Simulation summary

Compound & Symmetry & System & Method & Remark & Defect formation energy with E$_F$ halfway between the VBM and CBM [eV] \\
\hline
tetragonal ordered Mg$_{0.5}$Zn$_{0.5}$Se & I-42d, no. 122 & lithium dopant on a magnesium site, at the chemical potential limit most favorable to the defect & r2SCAN+rVV10 with HSE06 band edges & further charges may be stable & 0.06 \\